Q: What does r2SCAN give for interstitial N next to interstitial N in wurtzite AlN (P63mc) (charge +2, Cs symmetry)?
A: The shortest N–N bond length at the defect is 1.274 angstrom and the net integrated spin magnetization is 0 μB.

Task: estimate the RPBE at r²SCAN's lattice result for a pair made of O-site N and O-site N (N_O–N_O) in rhombohedral perovskite LaAlO₃ (q = +3, point group C1).
Answer: nitrogen–nitrogen bond distance in the defect centre 1.199 angstrom